[PET-OMat-S (machine-learned potential)] Ag4AsSb3Se8 (space group R-3m, No. 166): elastic constant C44 = 16.87 GPa, highest zone-centre vibration of the computed cell = 168.4 cm⁻¹, energy of mixing from SbAgSe2 and AsAgSe2 in the R-3m structure = 5.437 meV/atom, Poisson's ratio (Hill average) = 0.355, longitudinal speed of sound in a polycrystal = 3.527 km/s, transverse speed of sound in a polycrystal = 1.673 km/s
[GGA-PBEsol] FeRuSnZr (space group F-43m, No. 216): elastic constant C44 = 102.6 GPa, Poisson's ratio (Hill average) = 0.280, longitudinal speed of sound in a polycrystal = 5.872 km/s, transverse speed of sound in a polycrystal = 3.245 km/s, elastic Debye temperature = 431.0 K
[MACE-MPA-0 (machine-learned potential)] ordered Nb3Mo3PbSi0.5Ge0.5 (space group R3, No. 146): elastic constant C44 = 92.07 GPa, highest zone-centre vibration of the computed cell = 281.9 cm⁻¹, energy of mixing from Nb3Mo3PbGe and Nb3Mo3PbSi in the R3 structure = -4.273 meV/atom, Poisson's ratio (Hill average) = 0.322, longitudinal speed of sound in a polycrystal = 5.515 km/s, transverse speed of sound in a polycrystal = 2.828 km/s
[MACE-MPA-0 (machine-learned potential)] PdY3Zn2 (space group P4/mmm, No. 123): elastic constant C44 = 35.42 GPa, Poisson's ratio (Hill average) = 0.286, longitudinal speed of sound in a polycrystal = 4.142 km/s, transverse speed of sound in a polycrystal = 2.269 km/s, elastic Debye temperature = 266.8 K
[PET-OMat-S (machine-learned potential)] MoSiV2 (space group P4_2/mmc, No. 131): elastic constant C44 = 100.8 GPa, Poisson's ratio (Hill average) = 0.265, longitudinal speed of sound in a polycrystal = 7.139 km/s, transverse speed of sound in a polycrystal = 4.035 km/s, elastic Debye temperature = 559.3 K
[MACE-MPA-0 (machine-learned potential)] Sr2Ca2In2N (space group I41/amd): elastic constant C44 = 33.98 GPa, Poisson's ratio (Hill average) = 0.226, longitudinal speed of sound in a polycrystal = 4.144 km/s, transverse speed of sound in a polycrystal = 2.466 km/s, elastic Debye temperature = 269.2 K
[SevenNet-0 (machine-learned potential)] Ag4Ta (space group I4/m, No. 87): elastic constant C44 = 33.77 GPa, Poisson's ratio (Hill average) = 0.417, longitudinal speed of sound in a polycrystal = 3.468 km/s, transverse speed of sound in a polycrystal = 1.311 km/s, elastic Debye temperature = 169.3 K
[PET-OMat-S+D3(BJ) (machine-learned potential)] Cr2O11Ta2 (space group R-3m, No. 166): elastic constant C44 = 32.97 GPa, Poisson's ratio (Hill average) = 0.174
[MACE-MPA-0 (machine-learned potential)] NSc2Sn2Ti2 (space group I4/mmm, No. 139): elastic constant C44 = 27.36 GPa, Poisson's ratio (Hill average) = 0.238, longitudinal speed of sound in a polycrystal = 4.774 km/s, transverse speed of sound in a polycrystal = 2.798 km/s, elastic Debye temperature = 346.9 K
[PET-OMAD-S (machine-learned potential)] Mg6Ir2Rh (space group P-3m1): elastic constant C44 = 38.04 GPa, Poisson's ratio (Hill average) = 0.283, longitudinal speed of sound in a polycrystal = 4.587 km/s, transverse speed of sound in a polycrystal = 2.521 km/s, elastic Debye temperature = 330.2 K
[EAM (force field)] AgFeZr4 (space group P4/mcc, No. 124) (remark: doubtful: it relaxed to a cell whose proportions differ from the given one's by over 8%): elastic constant C44 = 35.48 GPa, Poisson's ratio (Hill average) = 0.407, longitudinal speed of sound in a polycrystal = 4.362 km/s, transverse speed of sound in a polycrystal = 1.725 km/s, elastic Debye temperature = 214.9 K
[PET-OMAD-S (machine-learned potential)] Sc4Zr5 (space group I4/mmm, No. 139): elastic constant C44 = 40.87 GPa, Poisson's ratio (Hill average) = 0.323, longitudinal speed of sound in a polycrystal = 4.396 km/s, transverse speed of sound in a polycrystal = 2.248 km/s, elastic Debye temperature = 264.9 K
[r²SCAN] Al2Te5 (space group I4/m, No. 87): elastic constant C44 = 17.23 GPa, Poisson's ratio (Hill average) = 0.066, longitudinal speed of sound in a polycrystal = 2.763 km/s, transverse speed of sound in a polycrystal = 1.883 km/s, elastic Debye temperature = 190.2 K
[SevenNet-l3i5 (machine-learned potential)] BaScIrO6 (space group P312): elastic constant C44 = 27.14 GPa, Poisson's ratio (Hill average) = 0.329, longitudinal speed of sound in a polycrystal = 4.366 km/s, transverse speed of sound in a polycrystal = 2.207 km/s, elastic Debye temperature = 291.1 K
[PET-OMAD-S (machine-learned potential)] PdSc2Si2 (space group P4/mbm, No. 127): elastic constant C44 = 88.57 GPa, Poisson's ratio (Hill average) = 0.231, longitudinal speed of sound in a polycrystal = 6.475 km/s, transverse speed of sound in a polycrystal = 3.829 km/s, elastic Debye temperature = 495.9 K
[GGA-PBEsol] InN3Sc2 (space group I4/mmm, No. 139): elastic constant C44 = 138.1 GPa, Poisson's ratio (Hill average) = 0.229, longitudinal speed of sound in a polycrystal = 8.004 km/s, transverse speed of sound in a polycrystal = 4.747 km/s, elastic Debye temperature = 690.5 K